Simulation summary

monoclinic Be2Si2P3As (C2) was studied in PBEsol0, where its computed band gap equals 2.30 eV.